Calculated properties

Formula & Space group & Case & Method & Remark & Trap level E$_{t}$ − E$_{v}$ (2−/3−) [eV] & Trap depth E$_{c}$ − E$_{t}$ (2−/3−) [eV] \\
\hline
monoclinic HfO2 & P21/c & W on Hf's site, net spin 2 μB at charge -2 and 1 μB at charge -3, in a metastable form at charge -3 & HSE & one charge is never the lowest (negative U); the same atoms are lower as another defect; one charge would lose its carrier to a band & 5.73 & -0.01 \\